Calculations on the electron-induced dipolar dissociation of gaseous GeF3(NH2) into F⁻ and GeF2(NH2)⁺ with ωB97M-V//ωB97X-D3(BJ) (remark: not checked against measurements) yield a reaction threshold energy from thermochemistry at 0 K of 10.46 eV.
With PBE0-D3(BJ)//ωB97X-D3(BJ), we obtain for the gas-phase dissociative ionization e⁻ + Ti(NH3) → Ti + NH3⁺ + 2 e⁻ (remark: not checked against measurements; a ground state's spin is unsure) a reaction threshold energy from thermochemistry at 0 K of 10.80 eV.
With CCSD(T)//ωB97X-D3(BJ), we obtain for the gas-phase dissociative ionization e⁻ + AlH3(SMe2) → AlH2(SMe2)⁺ + H + 2 e⁻ (remark: not checked against measurements) a reaction threshold energy from thermochemistry at 0 K of 9.17 eV.
Calculations on the gas-phase dissociative electron attachment e⁻ + iPrNH2 → iPr⁻ + NH2 (parent molecule: isopropylamine) with CCSD(T)//ωB97X-D3(BJ) (remark: not checked against measurements) yield a reaction threshold energy from thermochemistry at 0 K of 3.83 eV.
With ωB97M-V//ωB97X-D3(BJ), we obtain for the gas-phase dipolar dissociation e⁻ + MoCl5(NH2) → MoCl5⁻ + NH2⁺ + e⁻ (remark: not checked against measurements; far from the other functionals) a reaction threshold energy from thermochemistry at 0 K of 7.95 eV.
Calculations on the gas-phase dissociative ionization e⁻ + As(OEt) → As + OEt⁺ (rearranged) + 2 e⁻ with r2SCAN-D4//ωB97X-D3(BJ) (remark: not checked against measurements) yield a reaction threshold energy from thermochemistry at 0 K of 9.08 eV.
Calculations on dissociative electron ionisation of an isolated WO2S molecule giving neutral WO2, S⁺ and 2 outgoing electrons with ωB97M-V//ωB97X-D3(BJ) (remark: not checked against measurements; spin-contaminated) yield a reaction threshold energy from thermochemistry at 0 K of 14.69 eV.
With r2SCAN-D4//ωB97X-D3(BJ), we obtain for the gas-phase dissociative ionization e⁻ + ZnCl(OPh) → Zn(OPh) + Cl⁺ + 2 e⁻ (remark: not checked against measurements) a reaction threshold energy from thermochemistry at 0 K of 17.42 eV.
With PBE0-D3(BJ)//ωB97X-D3(BJ), we obtain for dissociative electron ionisation of an isolated SFBr molecule into SF⁺, atomic bromine and 2 outgoing electrons (remark: not checked against measurements) a reaction threshold energy from thermochemistry at 0 K of 12.45 eV.
Calculations on the gas-phase dissociative electron attachment e⁻ + ZnMe(NC4H8) → ZnMe + NC4H8⁻ (ligand: pyrrolidino) with ωB97M-V//ωB97X-D3(BJ) (remark: not checked against measurements) yield a reaction threshold energy from thermochemistry at 0 K of 2.42 eV.
Calculations on the gas-phase dissociative electron attachment e⁻ + CoO2 → CoO + O⁻ with r2SCAN-D4//ωB97X-D3(BJ) (remark: not checked against measurements; a ground state's spin is unsure) yield a reaction threshold energy from thermochemistry at 0 K of 2.38 eV.
Calculations on the gas-phase ion-pair formation e⁻ + GaH(NMe2) → GaH⁺ + NMe2⁻ + e⁻ with CCSD(T)//ωB97X-D3(BJ) (remark: not checked against measurements) yield a reaction threshold energy from thermochemistry at 0 K of 9.67 eV.
With PBE0-D3(BJ)//ωB97X-D3(BJ), we obtain for the gas-phase ion-pair formation e⁻ + GeMe3(O2CH) → GeMe2(O2CH)⁺ + CH3⁻ + e⁻ (remark: not checked against measurements) a reaction threshold energy from thermochemistry at 0 K of 9.52 eV.
Calculations on the gas-phase dissociative electron attachment e⁻ + MgCl(OiPr) → MgCl + OiPr⁻ with PBE0-D3(BJ)//ωB97X-D3(BJ) (remark: not checked against measurements) yield a reaction threshold energy from thermochemistry at 0 K of 2.19 eV.
Calculations on the gas-phase dissociative ionization e⁻ + Me2S → SMe⁺ + CH3 + 2 e⁻ (parent molecule: dimethyl sulfide) with r2SCAN-D4//ωB97X-D3(BJ) (remark: not checked against measurements) yield a reaction threshold energy from thermochemistry at 0 K of 11.93 eV.
Calculations on the electron-attachment-induced cleavage of vapor-phase OsCl4 into neutral OsCl3 and the atomic chlorine anion with r2SCAN-D4//ωB97X-D3(BJ) (remark: not checked against measurements; a ground state's spin is unsure) yield a reaction threshold energy from thermochemistry at 0 K of -0.55 eV.
Calculations on the gas-phase dissociative electron attachment e⁻ + Ge(OH)(dmap) → Ge(OH) + dmap⁻ (dmap: 1-dimethylamino-2-propoxo) with ωB97M-V//ωB97X-D3(BJ) (remark: not checked against measurements) yield a reaction threshold energy from thermochemistry at 0 K of 2.65 eV.
With ωB97M-V//ωB97X-D3(BJ), we obtain for the electron-induced dipolar dissociation of gaseous ClCO into O⁻ and CCl⁺ (remark: not checked against measurements) a reaction threshold energy from thermochemistry at 0 K of 14.56 eV.
With ωB97M-V//ωB97X-D3(BJ), we obtain for the gas-phase dissociative ionization e⁻ + triaz → (CH3)2CHNNNC(CH3)2⁺ + H + 2 e⁻ (parent molecule: the neutral radical of the 1,3-diisopropyltriazenido ligand) (remark: not checked against measurements) a reaction threshold energy from thermochemistry at 0 K of 9.29 eV.
With ωB97M-V//ωB97X-D3(BJ), we obtain for the gas-phase dissociative ionization e⁻ + Cu(hfac) → Cu + hfac⁺ (rearranged) + 2 e⁻ (hfac: hexafluoroacetylacetonato) (remark: not checked against measurements) a reaction threshold energy from thermochemistry at 0 K of 13.75 eV.
With PBE0-D3(BJ)//ωB97X-D3(BJ), we obtain for the gas-phase ion-pair formation e⁻ + TaMeCl2 → TaMeCl⁺ + Cl⁻ + e⁻ (remark: not checked against measurements; a ground state's spin is unsure) a reaction threshold energy from thermochemistry at 0 K of 8.54 eV.
Calculations on the gas-phase dissociative electron attachment e⁻ + AsMe2Ph → AsMe2⁻ + Ph with B2GP-PLYP-D3(BJ)//ωB97X-D3(BJ) (remark: not checked against measurements) yield a reaction threshold energy from thermochemistry at 0 K of 2.67 eV.
With ωB97M-V//ωB97X-D3(BJ), we obtain for the gas-phase ion-pair formation e⁻ + iPr-fmd → (CH3)2CHNCNCH(CH3)2⁺ + H⁻ + e⁻ (parent molecule: the neutral radical of the N,N'-diisopropylformamidinato ligand) (remark: not checked against measurements) a reaction threshold energy from thermochemistry at 0 K of 9.01 eV.
Calculations on electron ionization of gaseous Ir(CO)3(NO) with neutral loss of Ir(CO)3 to leave NO⁺ and 2 free electrons with B2GP-PLYP-D3(BJ)//ωB97X-D3(BJ) (remark: not checked against measurements) yield a reaction threshold energy from thermochemistry at 0 K of 11.84 eV.
Calculations on the gas-phase ion-pair formation e⁻ + CF3CF=CH2 → CF3⁻ + CH2=CF⁺ + e⁻ (parent molecule: 2,3,3,3-tetrafluoropropene) with r2SCAN-D4//ωB97X-D3(BJ) (remark: not checked against measurements) yield a reaction threshold energy from thermochemistry at 0 K of 11.59 eV.
Calculations on the C-loss channel forming CF⁻ in DEA to gaseous C2F (parent molecule: fluoroethynyl radical) with CCSD(T)//ωB97X-D3(BJ) (remark: not checked against measurements) yield a reaction threshold energy from thermochemistry at 0 K of 4.69 eV.
Calculations on the gas-phase dissociative ionization e⁻ + CF3C≡CF → C3F3 + F⁺ + 2 e⁻ (parent molecule: tetrafluoropropyne) with B2GP-PLYP-D3(BJ)//ωB97X-D3(BJ) (remark: this method's mean absolute error is over its lab check's limit) yield a reaction threshold energy from thermochemistry at 0 K of 22.33 eV.
With r2SCAN-D4//ωB97X-D3(BJ), we obtain for the gas-phase dissociative electron attachment e⁻ + Si(NMe2)3 → Si(NMe2)2 + NMe2⁻ (remark: not checked against measurements) a reaction threshold energy from thermochemistry at 0 K of 1.63 eV.
With B2GP-PLYP-D3(BJ)//ωB97X-D3(BJ), we obtain for the gas-phase dissociative electron attachment e⁻ + Ir(MeCp) → Ir⁻ + MeCp (remark: not checked against measurements) a reaction threshold energy from thermochemistry at 0 K of 1.54 eV.
Calculations on the gas-phase ion-pair formation e⁻ + AsHEt → AsH⁻ + C2H5⁺ + e⁻ with B2GP-PLYP-D3(BJ)//ωB97X-D3(BJ) (remark: not checked against measurements) yield a reaction threshold energy from thermochemistry at 0 K of 9.46 eV.
With PBE0-D3(BJ)//ωB97X-D3(BJ), we obtain for the gas-phase dissociative electron attachment e⁻ + BiMe3 → BiMe2 + CH3⁻ (remark: not checked against measurements) a reaction threshold energy from thermochemistry at 0 K of 2.22 eV.
With PBE0-D3(BJ)//ωB97X-D3(BJ), we obtain for dissociative electron ionisation of an isolated GeClBr2 molecule into GeBr2⁺, atomic chlorine and 2 outgoing electrons (remark: not checked against measurements) a reaction threshold energy from thermochemistry at 0 K of 11.66 eV.